{"compound": "N dopant at the O site of amorphous In-Ga-O with cation ratio In:Ga = 3:1", "system": "on a threefold-coordinated O site with Ga (1.84, 1.88 Å) and In (2.18 Å) neighbors in the pristine host", "method": "HSE06", "remark": "a learned potential made the glass; not checked against measurements, and a related check on crystals missed; the RPA puts such levels lower in energy; one site in one model", "transition level below conduction band (+1/-1) [eV]": 0.44}
{"compound": "Ru(Me-amd)2(CO)2 adsorbed on Ru(0001) precovered with 10.1 H per nm²", "system": "1.59 nm² cell, Me-amd: N,N'-dimethylacetamidinate", "method": "rev-vdW-DF2", "remark": "the search may have missed a lower arrangement of the layer", "shortest bond from adsorbate Ru to surface Ru [Å]": 2.72, "shortest bond from adsorbate N to surface Ru [Å]": 2.18, "shortest bond from adsorbate C to surface Ru [Å]": 2.06, "shortest bond from adsorbate O to surface Ru [Å]": 2.16, "longest Ru-N bond length within the adsorbate [Å]": 2.26, "longest C-N bond length within the adsorbate [Å]": 1.48}
{"compound": "TiO2 in the rutile structure", "system": "epitaxial (111) film, 50% of the misfit to WO2 accommodated elastically, space group C2/c, undistorted rutile axes with a ≤ b", "method": "PBEsol", "remark": "not checked against measurements", "lattice constant a [Å]": 4.670, "lattice constant b [Å]": 4.670, "lattice constant c [Å]": 2.926, "volume per formula unit [Å³]": 31.89, "largest deviation of a cell angle from 90° [degrees]": 1.8}
{"compound": "wurtzite ZnO with 25% Mg on the cation sublattice, the Mg atoms occupying only every other basal plane", "system": "fully relaxed Zn36Mg12O48 supercell", "method": "r²SCAN", "remark": "not checked against measurements", "longitudinal sound speed along c at open circuit [km/s]": 6.74}
{"compound": "molybdenum interstitial in amorphous TiB2", "system": "inserted into the largest voids, then relaxed, average over sites", "method": "r²SCAN", "remark": "this method missed its lab check; a learned potential made the glass; the glass settled further at some sites; single hops understate the barrier to diffusion", "barrier of the easiest single hop [eV]": 2.56, "solution energy at the easiest hop's saddle (against bulk Mo) [eV]": 1.90}
{"compound": "AlMe2Cl adsorbed on bare Nb(110)", "system": "coverage 0.81 per nm², reacted: split into AlCH3 (on Nb), CH3 (on Nb) and Cl (on Nb), 1 Al-C and 1 Al-Cl bonds opened", "method": "r²SCAN+rVV10", "remark": "this method missed its lab check; counts from the monomer, though the vapour can be largely dimers; other products may be lower", "reactive adsorption energy from the gas (negative if exothermic) [eV]": -3.64}
{"compound": "slab model of the orthorhombic Pca21 HfO2 (010) surface (free-standing, 6 cation layers)", "system": "polar direction c, at the film's own equilibrium in-plane lattice, areas of the bulk-truncated cell, no surface passivation", "method": "r²SCAN+rVV10", "remark": "the same calculation in HSE06 missed its lab check; the k-mesh can miss a band edge", "ionisation energy (from the bulk band edge, mean of both faces) [eV]": 7.94}
{"compound": "hexagonal gallium nitride", "system": "complex of a Ge dopant on a Ga site and a Ga vacancy defect, charge 0, spin 1, about C1 symmetry, nucleus: Ga with 4 N at 1.92 to 1.95 Å, 1.92 Å from the atom with the most spin, the lower in isotropic coupling's size of 2 such", "method": "HSE06", "remark": "the isotropic part lacks core polarization", "principal ⁶⁹Ga hyperfine value (smallest in size) [MHz]": -50.4, "principal ⁶⁹Ga hyperfine value (middle in size) [MHz]": -51.5, "principal ⁶⁹Ga hyperfine value (largest in size) [MHz]": -52.2}
{"compound": "the aqueous cleavage of the Ge-Si bond of Ge(SiH3)2(OH)-SiH3 (a cluster model of SiGe) by HF2⁻", "system": "3 further explicit waters, etchant at 1 mol/L, direct path with no adduct", "method": "ωB97M-V/C-PCM//B3LYP-D4", "remark": "this method missed its lab check", "Gibbs energy of the reactant complex relative to the separated reactants (25 °C) [kJ/mol]": 22.0, "Gibbs energy of the product complex relative to the separated reactants (25 °C) [kJ/mol]": -4.9}
{"compound": "the reaction MoCl5(g) + 13/4 SiH4(g) → MoSi2(s) + 5/4 SiCl4(g) + 13/2 H2(g)", "method": "RPBE//rev-vdW-DF2", "remark": "this method missed its lab check, putting depositions too far uphill", "electronic reaction energy [eV]": -4.35, "reaction free energy with each gas at 1 bar (200 °C) [eV]": -6.00, "reaction free energy with each gas at 1 bar (300 °C) [eV]": -6.30, "reaction free energy with each gas at 1 bar (400 °C) [eV]": -6.62}
{"compound": "reaction CoCp2(g) + 47/14 Al(CH3)3(g) → CoAl(s) + 33/14 Al(CH3)2Cp(g) + 25/7 CH4(g)", "method": "RPBE//rev-vdW-DF2", "remark": "this method missed its lab check, putting depositions too far uphill", "electronic reaction energy [eV]": -3.35, "reaction free energy with each gas at 1 bar (200 °C) [eV]": -3.52, "reaction free energy with each gas at 1 bar (300 °C) [eV]": -3.57, "reaction free energy with each gas at 1 bar (400 °C) [eV]": -3.62}
{"compound": "the reaction SiH3OC(CF3)(CHC(CF3)(O))* → SiH2OC(CF3)(CHC(CF3)(O))* + H* on Ir(111)", "method": "optB88-vdW//rev-vdW-DF2", "remark": "the same calculation in rev-vdW-DF2 missed its lab check; the path may rise further; it probably has a faster way to split; only an estimate, as no saddle converged", "activation barrier from the adsorbed reactant [eV]": 0.08, "energy of the transition state relative to the gas-phase reactant [eV]": -0.24}